Simulation summary

| Crystal | Space group | System | Functional | Remark | Hole mass (harmonic mean over directions) [m_e] |
|---|---|---|---|---|---|
| berndtite (SnS$_{2}$) | P$\bar{3}$m1 | +1.2% shear strain between [1-100] and [11-20] | r2SCAN+D3(BJ) | doubtful | 1.155 |